First-principles data

| Formula | Space group | Theory | Result |
|---|---|---|---|
| Ag3Si2 | R-3m, rhombohedral | r²SCAN+SOC | average DOS within approximately ±0.2 eV of the Fermi level 0.276 states/eV per atom |
| LaY2In | P4/mmm | HSE06 | average DOS within approximately ±0.2 eV of the Fermi level 0.865 states/eV per atom; mean Fermi velocity ⟨v_F⟩ 3.176 10⁵ m/s |